Task: estimate the DFT-r2SCAN result for the 8 non-hydroxyl O atoms (those within 4 Å of the defect) at interstitial H (charge -1; as a hydroxyl; nearest metals Zn at 2.5 Å, In at 2.7 Å, In at 2.9 Å, Zn at 3.0 Å and In at 3.4 Å) in amorphous InGaZnO4 of low density (5.24 g/cm³) (remark: not checked against measurements; a learned potential made the glass; the structure isn't a minimum in HSE06; it may ionize in a larger cell; metals trap two of the electrons, and in HSE06 such forms are almost never as stable as charge +1; without the cell's charged background, about 0.2 eV higher per unit of positive charge).
Answer: average initial-state O 1s core-level binding energy shift relative to the same atoms in the defect-free structure -0.21 eV